First-principles data

* wurtzite aluminium nitride in P6_3mc, O_N-H_i, charge +1, spin 1/2, about Cs symmetry, nucleus: H with 3 Al at 1.96 to 2.02 Å and 3 N at 2.08 to 2.14 Å, part of the defect and with the most spin: DFT-HSE06 (remark: this charge is never the stable one) ¹H A-tensor principal component of least magnitude 1106 MHz, intermediate-magnitude principal value of the ¹H hyperfine tensor 1108 MHz, ¹H principal hyperfine coupling constant (largest in magnitude) 1115 MHz